{"formula": "antipolar o-ZrO2 (Pbca) with Si substituted at 6.25% of the cation sites", "case": "film constrained in plane to the (001) net of the polar phase, biaxially strained by 0%, own lowest-energy orientation, alloy modeled by one Zr30Si2O64 SQS", "xc": "r2SCAN+rVV10", "average effective coordination number of Si": 4.0, "mean bond length at Si sites [Å]": 1.671, "average effective coordination number of Zr": 6.7, "mean bond length at Zr sites [Å]": 2.148, "average effective coordination number of O": 3.1, "mean bond length at O sites [Å]": 2.086}
{"formula": "Si-substituted HfO2 (monoclinic, P21/c) with a Si cation fraction of 6.25%", "case": "film constrained in plane to the (111) net of the polar phase, biaxially strained by 0%, own lowest-energy orientation, alloy modeled by one Hf30Si2O64 SQS", "xc": "r2SCAN+rVV10", "remark": "the monoclinic phase is strongly distorted", "average effective coordination number of Si": 4.8, "mean bond length at Si sites [Å]": 1.746, "average effective coordination number of Hf": 6.1, "mean bond length at Hf sites [Å]": 2.108, "average effective coordination number of O": 2.9, "mean bond length at O sites [Å]": 2.068}